DFT results

* α-cristobalite SiO$_{2}$(101) with a single-silanol density of 4.9 nm⁻², band of the bend of HfH bonded to four O (one mode per cell) at the reacting site after the step O-Hf(OMe)3* → O-HfH(OMe)2* + H2C=O (earlier: Hf(OMe)4 monomer binds at O-H and loses OMe as MeOH), A$_{cell}$ = 1.6 nm²: r2SCAN+rVV10 (remark: not checked against measurements; the product may have lower forms) absolute IR intensity A per cell (E-field perpendicular to the surface) 0.2 km/mol
* amorphous InGaZnO4 with 6.9 OH per nm², band of the bend of OH bonded to Ga and In (the lower in wavenumber of 2 such; one mode per cell) at the reacting site after the step O-ZrCl3* + H2O → O-ZrCl2(OH)* + HCl (earlier: ZrCl4 binds at O-H and loses Cl as HCl), 1.2 nm² cell: PBEsol (remark: not checked against measurements; one small patch, and a learned potential made the glass; other bonds also changed, which the equation doesn't show; the product may have lower forms; rough, from few k-points) total in-plane IR intensity per cell (both components added) 46 km/mol
* Si(100)-(2×1) with coadsorbed OH and H (one pair per dimer, all OH along one edge of the dimer row), band of the bend of OH bonded to Si (mixed with the Si-O stretch of OH bonded to Si; 2 modes per cell) at the reacting site before the step O-H* + Hf(NEtMe)4 → O-Hf(NEtMe)3* + HNEtMe, A$_{cell}$ = 1.2 nm²: r2SCAN+rVV10 (remark: not checked against measurements) absolute IR intensity A per cell (E-field perpendicular to the surface) 28 km/mol
* β-Si3N4(0001) with 6.0 NH2 and 6.0 NH per nm², band of the less bonded N-H stretch of hydrogen-bonded NH2 bonded to Hf and Si (one mode per cell) at the reacting site before the step N-HfCl3* + NH3 → N-HfCl2(NH2)* + HCl (earlier: HfCl4 binds at N-H and loses Cl as HCl), 1.5 nm² cell: PBEsol (remark: not checked against measurements; rough, from few k-points) total in-plane IR intensity per cell (both components added) 34 km/mol